Calculated properties

r2SCAN gives Ta5W in P4/mmm a calculated bandgap energy of 0.00 eV.